Computed values

According to PBEsol ΔSCF on r2SCAN+rVV10 geometries, an O atom (bonded to S, and to Si of the surface) of intact adsorbed MeSO3H on dehydrated amorphous SiO₂ surface exposing strained silicon atoms and bearing 1.4 free OH groups per square nanometer (coverage 0.69 per nm²) (remark: not checked against measurements; one small patch, and a learned potential made the glass; the surface is metastable, as it has a lower form; at best metastable, as a reacted form is lower) has an O 1s core-electron binding energy (CEBE) shift referenced to O attached to S in an isolated CH3SO3H molecule of 1.22 eV.

According to r2SCAN, an H atom (neighbours Ga at 1.57 Å (which has 3 O); nearest O at 2.49 and 2.64 Å) at an O vacancy holding one H (charge 0; as H on metal; the missing O was bonded to 1 In and 2 Ga; nearest metals In at 2.0 Å, Zn at 2.2 Å, In at 3.1 Å, Ga at 3.2 Å and Ga at 3.2 Å) in amorphous In-Ga-Zn oxide (In:Ga:Zn = 2:3:1) (remark: not checked against measurements; a learned potential made the glass; this form is never the stable one in HSE06) has a ¹H isotropic hyperfine parameter a of 5.1 MHz, a ¹H hyperfine coupling tensor principal component (smallest in magnitude) of 4.3 MHz, an intermediate-magnitude principal value of the ¹H hyperfine tensor of 4.6 MHz and a strongest principal hyperfine coupling to the hydrogen-1 nucleus of 6.5 MHz.